Formula	System	Functional	Remark	Spectral weight kept by the unfolded band (at the Fermi surface) [%]	Share of the band on P (at the Fermi surface) [%]	Share of the band on the replaced atom before doping (at the Fermi surface) [%]
γ-InSe (R3m) with P on 6.25% of the Se sites (1.1×10²¹ cm⁻³)	bulk layered crystal, periodic array of neutral dopants, site beside 3 In (in its layer's lower half, along z), at the undoped r2SCAN+rVV10 lattice, site symmetry 3m, no spin-orbit coupling	HSE06 on r2SCAN+rVV10 geometries	not checked against measurements; another form is close in energy, and other methods may prefer it	59	22	4.4